When an N atom (bonded to 2 H and N, and to Ga of the surface) of intact adsorbed N2H4 on pristine GaAs(110) (adsorption density 0.74 nm⁻²) is calculated with PBEsol ΔSCF on r2SCAN+rVV10 geometries (remark: its lab check passed, but had no case like this), the core-level N 1s binding energy (from the vacuum level of the adsorbate-free surface, calibrated to one measured line) is 405.73 eV.

We ran HISS on a Si vacancy near the interface of SiO2 on 4H-SiC(11-20) (3.8 Å into the 4H-SiC from interface 1, at a site bonded to 4 C) (remark: one site in one model; shallow levels aren't counted; the defect moves or rebonds away from this site) and found that its stable charge with the Fermi level at the VBM of 4H-SiC is 2 e and its stable charge with the Fermi level at the CBM of 4H-SiC is -3 e.

We ran HSE06-D3(BJ)//r2SCAN+rVV10 on the reaction BCl3(g) → BCl2* + Cl* (dissociative adsorption) at two bonded surface atoms (bare Ge and bare Ge) on otherwise H-covered Ge(110) (1.36 nm² cell) (remark: r2SCAN+rVV10 missed its lab check on barriers; a barrierless path may exist) and found that its activation barrier (from the adsorbed state) is 0.07 eV, its transition-state energy (relative to the separated reactants) is -0.40 eV, its reverse barrier is 1.22 eV and its overall barrier (largest rise from any state to a later one) is 0.07 eV.

When the gas-phase dissociative ionization e⁻ + PCl2(hmds) → PCl(hmds)⁺ + Cl + 2 e⁻ (hmds: bis(trimethylsilyl)amido) is calculated with PBE0-D3(BJ)//ωB97X-D3(BJ) (remark: not checked against measurements), the thermochemical threshold energy at 0 K is 9.81 eV.

We ran harmonic transition-state theory on RPBE//rev-vdW-DF2 on the reaction Al(CH3)2Cl* → Al(CH3)2* + Cl* on Al-terminated γ-TiAl(110) precovered with 3.7 CH3CH(CH3)O per nm² (simulation cell of 1.37 nm² in the surface plane) (remark: an adsorbed state may be short-lived; the layer rearranges into a higher form than its reference, and a lower one may exist; the search may have missed a lower arrangement of the layer; no saddle, as the path falls straight to the products; may be too fast, as any rise to the separated fragments isn't counted; the reactant is unbound in this method, so this means little) and found that its log10 of the forward rate constant in s⁻¹ (200 °C) is -2.6, its log10 of the forward rate constant in s⁻¹ (300 °C) is -0.5 and its log10 of the forward rate constant in s⁻¹ (400 °C) is 0.9.

We ran rev-vdW-DF2 on C diffusion along the coincidence interface of Ir(111) with two sheets of graphene (surface cell ratio 13:16, relative rotation 13.9°, residual graphene strain -0.5% / -0.5%) (remark: the same calculation in r2SCAN missed its lab check; an idealized interface) and found that its energy of the substitutional C above the most stable state of C there is 1.92 eV and its energy of the interstitial C above the most stable state of C there is 0.00 eV.

When a lone V adatom on the H-terminated 4H-SiC(0001) surface, one H per top-layer Si is calculated with rev-vdW-DF2 (remark: the same calculation in r2SCAN+rVV10 missed its lab check on barriers), the hopping diffusion barrier in the easiest direction is 0.198 eV.

When the band of the bend of OH bonded to Ge (the lower in wavenumber of 2 such; one mode per cell) at the reacting site after the step Ge-O-H* + HfCl4 → Ge-O-HfCl3* + HCl (earlier: GeCl4 binds at O-H and loses Cl as HCl, then H2O replaces the grafted group's Cl with OH, releasing HCl (three times)) on (101)-oriented alpha-cristobalite SiO2 with 4.9 Q3 Si-OH surface sites per nm² (lateral cell size 1.6 nm²) is calculated with DFT (PBEsol) (remark: not checked against measurements; the product may have lower forms), the infrared intensity (per cell, field normal to the surface) is 1.7 km/mol.

We ran RPBE//rev-vdW-DF2 on the reaction CH3CH2OH* → CH2CH2OH* + H* on Ir(111) precovered with 2.5 Me-amd per nm² (1.61 nm² cell, Me-amd: N,N'-dimethylacetamidinate) (remark: it binds differently on the clean surface; the clean surface's cell may differ in width) and found that its energy of the transition state less that on the clean surface, both relative to the gas is 0.61 eV.

When aluminum-site nickel in sapphire (aluminum oxide) (charge -2, spin 1/2, about C1 symmetry, nucleus: O with 3 Al at 1.79 to 1.88 Å and 1 Ni at 1.97 Å, 1.97 Å from the atom with the most spin) is calculated with PBEsol on HSE06 geometries, the isotropic ¹⁷O hyperfine coupling a is -20.3 MHz, the axial ¹⁷O hyperfine coupling b (A∥ = a + 2b) is -6.08 MHz, the quadrupole coupling eQVzz/h of ¹⁷O is 1.65 MHz and the net spin on the atom (in its Voronoi cell) is 0.030 electrons.

When the wet-etch reaction in which aqueous NH2O⁻ breaks the Si-Si bond of silicon modeled as a SiH(SiH3)(OH)-SiH3 cluster (3 additional explicit water molecules, 1 M etchant, associative mechanism) is calculated with ωB97M-V/SMD//B3LYP-D4 (remark: this method missed its lab check), the gas-phase electronic part of the Gibbs energy barrier at 25 °C is 12.6 kJ/mol, the continuum solvation part of the Gibbs energy barrier at 25 °C is 16.7 kJ/mol, the zero-point part of the Gibbs energy barrier at 25 °C is -4.1 kJ/mol, the thermal enthalpy part of the Gibbs energy barrier at 25 °C is -0.8 kJ/mol and the entropic (-TΔS) part of the Gibbs energy barrier at 25 °C is 3.5 kJ/mol.

When TiN(001)/a-Ta2O5/TiN(001) stack with 5.2 excess O nm⁻² and an interstitial F (2.0 Å from the outermost electrode layer at interface 1, areal density 8.6×10¹³ cm⁻²) is calculated with DFT (r2SCAN) (remark: one site in one model; not checked against measurements), the formation energy at the electrode's Fermi level (against F2 molecules) is -2.84 eV.

We ran RPBE//rev-vdW-DF2 on the reaction Rh(CO)2* → Rh(CO)* + CO* on Al/Rh-terminated RhAl(110) precovered with 5.9 Al(CH3) per nm² (simulation cell of 1.01 nm² in the surface plane) (remark: the layer rearranges into a higher form than its reference, and a lower one may exist; the saddle has no imaginary mode on a rigid slab) and found that its reverse activation barrier from the separately adsorbed products is 1.33 eV.

When a pair made of aluminum-site calcium and a nitrogen vacancy in wurtzite aluminum nitride (charge +1, spin 1/2, about Cs symmetry, nucleus: N with 4 Al at 1.85 to 1.91 Å, 1.85 Å from the atom with the most spin, mean of 2 alike) is calculated with PBEsol on HSE06 geometries, the isotropic ¹⁴N hyperfine coupling a is 7.19 MHz, the axial ¹⁴N hyperfine coupling b (A∥ = a + 2b) is 1.81 MHz, the quadrupole coupling eQVzz/h of ¹⁴N is 0.43 MHz and the net spin on the atom (in its Voronoi cell) is 0.036 electrons.

When the Si3H8* + Cl* → SiH3SiH2SiH2* + HCl* step on the (111) surface of NiSi, Ni/Si-terminated and precovered with 6.9 Cl per nm² (simulation cell of 1.16 nm² in the surface plane) is calculated with harmonic transition-state theory on RPBE//rev-vdW-DF2 (remark: an adsorbed state may be short-lived; the layer rearranges into a higher form than its reference, and a lower one may exist; the surface itself rearranges), the log10 of the forward rate constant in s⁻¹ (200 °C, per site at unit coverages) is -1.2, the log10 of the forward rate constant in s⁻¹ (300 °C, per site at unit coverages) is 1.2 and the log10 of the forward rate constant in s⁻¹ (400 °C, per site at unit coverages) is 2.9.

We ran transition-state theory on PBEsol on one adsorbed copper atom at a step with a triangular microfacet (B type) on the (0001) surface of titanium (remark: the same calculation in r2SCAN+rVV10 missed its lab check on barriers; the prefactor is assumed, and may be tenfold off) and found that its rate per path of descending the step by exchange (25 °C) is 1.1e+08 s⁻¹, its rate per path of descending the step by exchange (100 °C) is 7.5e+08 s⁻¹, its rate per path of descending the step by exchange (250 °C) is 6.9e+09 s⁻¹ and its rate per path of descending the step by exchange (400 °C) is 2.3e+10 s⁻¹.

When O interstitial near SiO2 on both polar faces of Al0.25Ga0.75N (0.5 Å into the amorphous SiO2 from interface 2, the N face, (000-1), of Al0.25Ga0.75N against SiO2, bonded to 1 Ga + 1 Si at charge +2, bonded to 1 Ga + 1 Si at charge -2) is calculated with DFT (r2SCAN) (remark: one site in one model; a metastable level in HSE06; the defect moves or rebonds away from this site; its depth differs with its charge; the same calculation in HSE06 missed its lab check), the transition level above valence band of Al0.25Ga0.75N (0/-1) is 2.89 eV.

When a pair made of nitrogen-site oxygen and a boron vacancy in cubic boron nitride (charge +1, spin 3/2, about C3v symmetry, nucleus: B with 4 N at 1.53 to 1.57 Å, 1.53 Å from the atom with the most spin, mean of 3 alike) is calculated with r2SCAN on HSE06 geometries (remark: a state with opposed spins is lower; not HSE06's ground state), the quadrupole coupling eQVzz/h of ¹¹B is 0.34 MHz and the net spin on the atom (in its Voronoi cell) is -0.008 electrons.

We ran LAK on r2SCAN geometries on an In atom (bonded to 5 O; 3.66 Å from the defect) at an O vacancy with one H 3.5 Å away (charge -1; as H on metal; the missing O was bonded to 1 Ga and 3 Zn; the metals nearest to the vacant site are Zn at 1.5 Å, Ga at 1.7 Å, Zn at 2.0 Å, In at 3.3 Å and Ga at 3.5 Å) in a-InGaZnO (In:Ga:Zn = 3:2:1) (remark: such values missed their lab check, which had only other elements; a learned potential made the glass; metals trap two of the electrons, and in HSE06 such forms are almost never as stable as charge +1) and found that its quadrupole coupling C_Q of ¹¹⁵In is 55 MHz.

When an m-ZrO2 (-111) slab in vacuum (P21/c, 6 cation layers) (2×1 cell, bare, 1 Si_Zr per 89 Å² cell, dopants in the second cation layer) is calculated with PBEsol on r2SCAN+rVV10 geometries (remark: not checked against measurements), the solution energy (taking up α-cristobalite and giving off monoclinic ZrO2) is 1.925 eV per Si and the change on doping in the vacuum-level step (face near the dopants minus far face) is -0.06 eV.

When the reaction Al(acnac)* + F* + Hacnac(g) → Al(acnac)2* + HF(g) (acnac = 4-iminopent-2-en-2-olate) at a top Al atom (originally bonded to 6 F) on α-AlF3(01-12), six-coordinated site (lateral cell area of 1.92 nm²) is calculated with ωB97M-V//r2SCAN+rVV10 (remark: not checked against measurements; a state may be metastable), the reaction energy of the ligand's uptake is -0.14 eV.

When an Ir adatom on Ag(100) is calculated with r2SCAN+rVV10 (remark: functionals disagree on its spin), the distance to the nearest Ag atom (at the easiest hop's saddle) is 2.57 Å, the height above the clean surface's outermost atom (at the easiest hop's saddle) is 1.93 Å, the Bader charge (at the easiest hop's saddle) is -0.25 e and the magnitude of its Hirshfeld spin moment (at the easiest hop's saddle) is 1.88 μB.

We ran LC-ωPBE-D3(BJ)/SMD//B3LYP-D4 on the aqueous YF2(H2O)-OY(OH)2(H2O) + H3PO4 reaction (Y–O cleavage, Y2O3 cluster model) (alternative path (not the lowest found) with the incoming ligand adding to the metal first, 3 extra explicit waters, 1 M etchant) (remark: this method missed its lab check; the metal has fewer neighbors than in many solids, so may react far more easily than its film; the metal may hold too few waters; ωB97M-V's barriers on metals are below measured ones; forms with a further bridge, which can be much lower, were left out) and found that its Gibbs energy barrier at 25 °C (largest rise from the reactants or any minimum reached first) is 39.6 kJ/mol.

When MgZnO2 (Pmc21) with Ga on 12.5% of the Zn sites (2.6×10²¹ cm⁻³) (ordered alloy, periodic array of neutral dopants, at the undoped r2SCAN lattice, no spin-orbit coupling) is calculated with TASK on r2SCAN geometries (remark: the same calculation in HSE06 missed its lab check), the optical effective mass along a (undoped host with as many electrons in rigid bands) is 0.585 m_e, the optical effective mass along b (undoped host with as many electrons in rigid bands) is 0.621 m_e and the optical effective mass along c (undoped host with as many electrons in rigid bands) is 0.593 m_e.